Hf$_{5}$O$_{2}$ (No. 15)
functional: r2SCAN
remark: the crystal is unstable
−ΔE$_{rxn}$ with solid Ni: 0.98 eV per Ni atom